DFT results

According to ωB97X-D3(BJ), the reactant complex of the gas-phase protolysis TaI5 + CH3SH → Ta(CH3S)I4 + HI (singlet) has a distance between the Ta and I atoms whose bond is broken in the reaction of 2.68 angstrom, a MBO of the Ta–I bond that breaks in the reaction of 1.16, a distance between the H and S atoms whose bond is broken in the reaction of 1.34 angstrom, a MBO of the H–S bond that breaks in the reaction of 0.94, a Ta-S internuclear distance for the bond formed in going from reactants to products of 2.70 angstrom and a tantalum-sulfur bond order from Mayer analysis for the bond that the reaction forms of 0.53.